Calculated properties

We ran r2SCAN on MnNiZnCd5 (Amm2) (remark: doubtful: it includes the strain energy of another functional's geometry) and found that its MnNiZn6–MnNiCd6 mixing energy (P4/mmm endmembers as reference) is 25.80 meV per atom.